When SrCoGe3 in I4mm is calculated with a learned potential, quasi-harmonic to first order, on a structure that the potential relaxed and DFT didn't, the α_c (300 K, MLIP) is 10.0 ×10⁻⁶ K⁻¹.
We ran a learned potential, quasi-harmonic to first order, on a structure that the potential relaxed and DFT didn't on spinel zinc indate and found that its α_c (300 K, MLIP) is 5.8 ×10⁻⁶ K⁻¹.
When YCo2Si2 in I4/mmm is calculated with a learned potential, quasi-harmonic to first order, on a structure that the potential relaxed and DFT didn't, the α_c (300 K, MLIP) is 7.1 ×10⁻⁶ K⁻¹.
We ran a learned potential, quasi-harmonic to first order, on a structure that the potential relaxed and DFT didn't on TaPt3 in Pmmn and found that its α_c (300 K, MLIP) is 8.4 ×10⁻⁶ K⁻¹.
When Ti3CAs in Cmcm is calculated with a learned potential, quasi-harmonic to first order, on a structure that the potential relaxed and DFT didn't, the α_c (300 K, MLIP) is 5.9 ×10⁻⁶ K⁻¹.
We ran a learned potential, quasi-harmonic to first order, on a structure that the potential relaxed and DFT didn't on half-Heusler LiMgP and found that its α_c (300 K, MLIP) is 14.3 ×10⁻⁶ K⁻¹.
We ran a learned potential, quasi-harmonic to first order, on a structure that the potential relaxed and DFT didn't on TlY(BO3)2 in R-3 and found that its α_c (300 K, MLIP) is 11.2 ×10⁻⁶ K⁻¹.